At the r²SCAN-D4/SMD//B3LYP-D4 level, the aqueous cleavage of the Si-O bond of Si(OH)3-OB(OH)3⁻ (a cluster model of borosilicate glass) by HF with HCl (explicit solvation by 3 extra waters, 1 molar etchant in preassociated form, associative channel) (remark: this method missed its lab check) shows a G(INT4, adduct) − G(separated reactants) at 25 °C of -22.4 kJ mol⁻¹, a relative free energy ΔG of the Si–O bond-breaking transition state TS5 at 25 °C (separated reactants taken as zero) of -16.0 kJ mol⁻¹ and a product-complex free energy at 25 °C, referenced to the free reactants of -52.9 kJ mol⁻¹.
According to ωB97M-V/SMD//B3LYP-D4, the cleavage of the Si-N bond in Si(NH2)F2-NHSiH3 (Si3N4 cluster model) by aqueous HF in the presence of H3PO4 (explicit solvation by 3 extra waters, 1 molar etchant in preassociated form, associative channel) (remark: this method missed its lab check) has a G(INT4, adduct) − G(separated reactants) at 25 °C of -18.9 kJ mol⁻¹, a Gibbs energy of the fifth transition state relative to the separated reactants (Si-O forms, 25 °C) of -17.2 kJ/mol, a ΔG(INT5, adduct) at 25 °C relative to separated reactants of -82.7 kJ mol⁻¹, a Gibbs energy of the sixth transition state relative to the separated reactants (Si-N breaks and H transfer, 25 °C) of -42.0 kJ/mol and a product-complex free energy at 25 °C, referenced to the free reactants of -85.4 kJ mol⁻¹.
According to LC-ωPBE-D3(BJ)/SMD//B3LYP-D4, the reaction Si(OH)3-OSn(OH)3 + H3PO4 (aqueous Si–O cleavage, Sn silicate cluster model) (microsolvated by 3 extra waters, 1 mol/L etchant, associative route) (remark: this method missed its lab check; includes the metal's uptake of water; the metal may hold too few waters; forms with a further bridge, which can be much lower, were left out) has a G(INT4, adduct) − G(separated reactants) at 25 °C of -0.5 kJ mol⁻¹.